YInN$_2$ in R$\bar{3}$m by WC => ΔE$_f$ -0.86 eV/atom
TaSi$_4$C$_5$ in P3m1 by PET-OMat-S (machine-learned potential) => ΔE$_f$ -0.11 eV/atom